gaseous [WI5]2 by ωB97M(2)//PBE0-D3(BJ) (remark: a ground state's spin is unsure) → energy of the broken-symmetry singlet relative to the triplet 0.4 kJ/mol